DFT results

compound  symmetry  case  functional  result  expt.
Ba2CdO3  P-3m1  -  HSE  calculated band gap 3.18 eV  -
PdCu4In  F-43m  -  r²SCAN  volume 13.5 Å³/atom  -
Mg2ZnCo2O5  Imm2  -  GGA-PBEsol  net magnetic moment 0.60 μB/atom  -
K2TiO3  Imm2  -  r²SCAN  formation energy -2.57 eV/atom  K2TiO3 (Cmcm): formation enthalpy -1610 kJ/mol
YScIn2N4  P4mm  -  LDA  hole mass (harmonic mean over directions) 0.730 m_e  -
zinc monoxide  P3m1  -  HSE  calculated smallest direct gap 2.319 eV  ZnO (P63mc): band gap 3.2 eV (300 K)
BePbGe2P4  I-4  -  HSE  volume 21.4 Å³/atom  -
In2GaAl2P5  R3m  -  HSE  calculated smallest direct gap 1.958 eV  -
Ba2MgS3  P-3m1  -  GGA-PBEsol  lowest optical phonon at the zone centre (negative if imaginary) 66.57 cm⁻¹; mean electronic relative permittivity 5.575; long-wavelength refractive index (mean over directions) 2.361; birefringence (extraordinary less ordinary index) 0.024  -
Rb2K3LiO2Te  Pmm2  -  GGA-PBEsol  shear modulus (Hill average) 8.10 GPa; Young's modulus (Hill average) 21.59 GPa; Poisson's ratio (Hill average) 0.333; longitudinal speed of sound in a polycrystal 3.384 km/s; transverse speed of sound in a polycrystal 1.693 km/s  -
BaSrZn  F-43m  -  MS-B86bl  formation energy 0.03 eV/atom  -
TiSi3C4  Pmm2  ε_biax = +0.5% in the (001) plane  HSE  calculated band gap 2.20 eV  -